Cu3TaTe4 in P-43m; r2SCAN+rVV10; density 7.12 g/cm³; cohesive energy 4.14 eV/atom
BaAu₂SnS₄ in I222; DFT (r2SCAN); volume 26.8 Å³/atom
TlPr₇V₄O₁₆(AsO₄)₄ in I4̄2m; DFT (r2SCAN); density 5.26 g/cm³; energy above competing phases 20 meV/atom
Ba10CuB5N12 in C2/m; r2SCAN+rVV10; energy of formation -1.11 eV/atom
ReAu₁₁Bi₆Sb₁₂Te₆(101̄0) slab in P3̄; DFT (r2SCAN); surface energy 0.49 J/m2
WP₃(011) slab in Pnma; DFT (r2SCAN); surface energy 1.24 J/m2
SrCu₉Al₄ in R3c; DFT (r2SCAN); energy of formation -0.22 eV/atom
Cu₂In₂Se₃S(101) slab in C2; DFT (r2SCAN); surface energy 0.48 J/m2